PBE+D3(BJ) run on Mo1 S1 Te1 (space group P6_3mc, no. 186), Sb_Mo defect, 1 in 8 finished: substitution energy = 3.86 eV